r2SCAN+D3(BJ) predicts that a neutral V_S center (site 1 of 2) in In3TeSeS [P3m1] (36-site supercell) has a mean radial displacement of the defect's first coordination shell (positive outward) of -0.291 angstrom and a largest displacement of a host atom of 0.294 angstrom.
r2SCAN meta-GGA predicts that a neutral Al-on-Sc antisite (6-fold site) in Sc3AlO6 [C2/m] (40-atom cell) has a mean radial displacement of the defect's first coordination shell (positive outward) of -0.153 angstrom and a largest displacement of a host atom of 0.262 angstrom.
r2SCAN+D3(BJ) predicts that the neutral point defect V$_{\mathrm{Sn}}$ (next to 5 S and 1 Se) in ordered SnPtS$_{2.5}$Se$_{1.5}$ [#6] (24-atom supercell) has a mean radial displacement of the defect's first coordination shell (positive outward) of -0.070 angstrom and a largest displacement of a host atom of 0.991 angstrom.
GGA-PBEsol predicts that a neutral Np vacancy in NpAs2 [P4/nmm] (24-atom cell) has a mean radial displacement of the defect's first coordination shell (positive outward) of -0.042 angstrom and a largest displacement of a host atom of 0.066 angstrom.
r2SCAN meta-GGA gives the neutral point defect V$_{\mathrm{Pd}}$ in PdCu$_6$ [#166] (28-atom supercell) a mean radial displacement of the defect's first coordination shell (positive outward) of -0.209 angstrom and a largest displacement of a host atom of 0.219 angstrom.
GGA-PBEsol gives a neutral Pt vacancy (site 2 of 5) in CrRhPt14 [P4/mmm] (32-atom cell) a mean radial displacement of the defect's first coordination shell (positive outward) of -0.053 angstrom and a largest displacement of a host atom of 0.067 angstrom.
r2SCAN meta-GGA gives a neutral N vacancy in MgHf4InN2 [P-6m2] (32-atom cell) a mean radial displacement of the defect's first coordination shell (positive outward) of 0.027 angstrom and a largest displacement of a host atom of 0.048 angstrom.
r2SCAN meta-GGA gives a neutral Pt-on-Ni antisite (14-fold site) in RuPt2Ni2Al5 [P4mm] (40-atom cell) a mean radial displacement of the defect's first coordination shell (positive outward) of 0.041 angstrom and a largest displacement of a host atom of 0.105 angstrom.